First-principles data

## bare Si(100) in the p(2×2) buckled-dimer reconstruction, I atom (bonded to Si; one of 3 alike) of intact adsorbed SiI4, coverage 0.85 per nm²
r²SCAN on r²SCAN+rVV10 geometries results
remark: at best metastable, as a reacted form is lower
Bader atomic charge q(I) in the electronic ground state: -0.45 e

## Ir(111)-(2×2) with 0.25 ML of O in fcc sites, I atom (bonded to Si) of intact adsorbed SiH2I2, coverage 0.98 per nm²
r²SCAN on r²SCAN+rVV10 geometries results
remark: at best metastable, as a reacted form is lower
Bader atomic charge q(I) in the electronic ground state: -0.49 e

## clean Cu(111) surface, I atom (bonded to 3 Cu of the surface; one of 4 alike) of reacted GeI4 (split into GeI (on Cu) and 3 × I (on Cu)), coverage 1.14 per nm²
r²SCAN on r²SCAN+rVV10 geometries results
remark: other products may be lower
Bader atomic charge q(I) in the electronic ground state: -0.30 e
QTAIM charge of I in the presence of the core hole, including the hole's charge: 0.06 e
number of electrons gained by the adsorbate on core-hole formation from Bader analysis, which overestimates the charge transfer: 0.75
spread of initial-state I 3d5/2 binding-energy shifts over like sites (maximum minus minimum): 0.27 eV

## p(2×1)-O/Mo(110) (0.5 ML, threefold hollow), I atom (bonded to Si) of intact adsorbed SiH2I2, coverage 0.89 per nm²
r²SCAN on r²SCAN+rVV10 geometries results
remark: at best metastable, as a reacted form is lower
Bader atomic charge q(I) in the electronic ground state: -0.50 e
QTAIM charge of I in the presence of the core hole, including the hole's charge: 0.01 e
number of electrons gained by the adsorbate on core-hole formation from Bader analysis, which overestimates the charge transfer: 0.63

## O-precovered Ru(0001) (0.25 ML, hcp sites, 2×2), I atom (bonded to 3 Ru of the surface; one of 3 alike) of reacted SiI4 (split into ISi (on O and Ru) and 3 × I (on Ru)), coverage 0.99 per nm²
r²SCAN on r²SCAN+rVV10 geometries results
remark: other products may be lower
Bader atomic charge q(I) in the electronic ground state: -0.15 e
QTAIM charge of I in the presence of the core hole, including the hole's charge: 0.10 e
number of electrons gained by the adsorbate on core-hole formation from Bader analysis, which overestimates the charge transfer: 0.84
spread of initial-state I 3d5/2 binding-energy shifts over like sites (maximum minus minimum): 0.19 eV

## amorphous Si3N4 with 4.3 NH2 and 4.3 NH per nm², I atom (in HfI3; bonded to Hf; one of 3 alike) of reacted HfI4 (split into HfI3 (on N) and I (on Si)), coverage 0.86 per nm²
r²SCAN on r²SCAN+rVV10 geometries results
remark: one small patch, and a learned potential made the glass; the surface is metastable, as it has a lower form; other products may be lower
Bader atomic charge q(I) in the electronic ground state: -0.60 e
QTAIM charge of I in the presence of the core hole, including the hole's charge: 0.07 e
number of electrons gained by the adsorbate on core-hole formation from Bader analysis, which overestimates the charge transfer: 0.18
spread of initial-state I 3d5/2 binding-energy shifts over like sites (maximum minus minimum): 0.31 eV

## (-111)-oriented monoclinic HfO2 after surface hydroxylation (2.3 × 10¹⁴ terminal and 2.3 × 10¹⁴ bridging OH groups/cm²), I atom (bonded to Hf) of intact adsorbed HfI4, coverage 0.76 per nm²
r²SCAN on r²SCAN+rVV10 geometries results
remark: at best metastable, as a reacted form is lower; a bond of the surface opens
Bader atomic charge q(I) in the electronic ground state: -0.57 e
QTAIM charge of I in the presence of the core hole, including the hole's charge: 0.11 e
number of electrons gained by the adsorbate on core-hole formation from Bader analysis, which overestimates the charge transfer: 0.19

## CuAl2 (space group I4/mcm, no. 140), I_{i} center, another low site, I takes a site of Al and pushes that atom out, I next to 4 Cu and 12 Al, host Al displaced off the lattice sites, 0.18 Å from the nearest ideal Al site
r2SCAN results
Bader charge on I: -0.54 e
V_Bader(I): 25.8 Å3

## TiN(100) (clean surface), I atom (bonded to C, and to Ti of the surface) of intact adsorbed EtI, coverage 0.86 per nm²
r²SCAN on r²SCAN+rVV10 geometries results
Bader atomic charge q(I) in the electronic ground state: -0.06 e
QTAIM charge of I in the presence of the core hole, including the hole's charge: 0.11 e
number of electrons gained by the adsorbate on core-hole formation from Bader analysis, which overestimates the charge transfer: 0.99

## amorphous SiO2 surface at a coverage of 4.1 OH per nm², I atom (bonded to Ti; accepting an H bond from O; one of 2 alike) of intact adsorbed TiI4, coverage 0.69 per nm²
r²SCAN on r²SCAN+rVV10 geometries results
remark: one small patch, and a learned potential made the glass; the surface is metastable, as it has a lower form
Bader atomic charge q(I) in the electronic ground state: -0.46 e
QTAIM charge of I in the presence of the core hole, including the hole's charge: 0.11 e
number of electrons gained by the adsorbate on core-hole formation from Bader analysis, which overestimates the charge transfer: 0.11
spread of initial-state I 3d5/2 binding-energy shifts over like sites (maximum minus minimum): 0.08 eV

## RuAl(110) (clean surface), I atom (bonded to 2 Ru of the surface; one of 3 alike) of reacted SiI4 (split into ISi (on Ru) and 3 × I (on Ru)), coverage 1.00 per nm²
r²SCAN on r²SCAN+rVV10 geometries results
remark: other products may be lower
Bader atomic charge q(I) in the electronic ground state: -0.28 e
QTAIM charge of I in the presence of the core hole, including the hole's charge: 0.01 e
number of electrons gained by the adsorbate on core-hole formation from Bader analysis, which overestimates the charge transfer: 0.81
spread of initial-state I 3d5/2 binding-energy shifts over like sites (maximum minus minimum): 0.13 eV

## pristine (0001) facet of α-phase Al2O3, I atom (in HfI3; bonded to Hf, and to Al of the surface; one of 3 alike) of reacted HfI4 (split into HfI3 (on Al and O) and I (on Al)), coverage 0.73 per nm²
r²SCAN on r²SCAN+rVV10 geometries results
remark: other products may be lower
Bader atomic charge q(I) in the electronic ground state: -0.63 e
QTAIM charge of I in the presence of the core hole, including the hole's charge: 0.07 e
number of electrons gained by the adsorbate on core-hole formation from Bader analysis, which overestimates the charge transfer: 0.22